Formula  Space group  System  Method  Remark  Formation energy [eV per atom]
CuRb2Cs3SbP  R3m, rhombohedral  -  PBEsol+D3(BJ)  doubtful: it includes the strain energy of another functional's geometry  -0.32
ZnPd3Sr2Ge4  P-4m2, tetragonal  -  DFT-PBEsol  -  -0.65
ZnPd2Ag  P4/mmm, tetragonal  relaxed from Cmmm  r2SCAN+SOC  -  -0.31
Bi2CdBa2  Cmc21, orthorhombic  -  DFT-HSE06  -  -0.92
AgAlSnTe4  I-4  -  BEEF-vdW  -  -0.27
Al4BP5  R3m  -  PET-OMAD-S (machine-learned potential)  -  -0.38
ordered MnS0.5Te0.5  Pmc21, orthorhombic  -  DFT-PBEsol  doubtful  -0.05
Al2In3BP6  P3m1, trigonal  -  OFR2  -  -0.25
Pb5SSe2Te2  R-3m, rhombohedral  ordering with R-3m symmetry, 14% of pairs unlike  MACE-MPA-0 (machine-learned potential)  -  -0.50
ZnSnPbSe3  Imm2, orthorhombic  -  DFT (LDA)  doubtful: it includes the strain energy of another functional's geometry  -0.38
Nb5Ta4  P-3m1, trigonal  -  optB88-vdW  doubtful: it includes the strain energy of another functional's geometry  0.00
Cd2PtPd2Se8  C2/m, monoclinic  -  DFT-r2SCAN  -  -0.37
AlGaO3  Pnma, orthorhombic  -  DFT-PBEsol  -  -2.47
Sn2InNi9  P-6m2, hexagonal  -  AM05  -  0.39
TiSi2-type Al2Ru  -  -  PET-OMat-S (machine-learned potential)  -  -0.66
Bi2UO6  P-3m1, trigonal  -  DFT-r2SCAN  -  -2.17
MgPb5Se2Te4  P3m1  -  PET-OMat-S (machine-learned potential)  -  -0.43
AlRuO4  P21/c, monoclinic  -  DFT-PBEsol  doubtful  -1.88
Sn2MgS2Se  I4mm, tetragonal  -  DFT-PBEsol  -  -0.71
AgIr2Mg6  P-3m1, trigonal  -  DFT-HSE06  -  -0.28
Pt3Rh4  Imm2, orthorhombic  -  RPA@r2SCAN  doubtful: it includes the strain energy of another functional's geometry  -0.01
Al2ScCNO  R-3m, rhombohedral  -  MACE-MPA-0+D3(BJ) (machine-learned potential)  -  -1.76
Fe6Pt5Ni  Immm  -  SevenNet-0 (machine-learned potential)  -  -0.17
SnGe4Si7  P3m1  -  DFT-PBEsol  -  0.06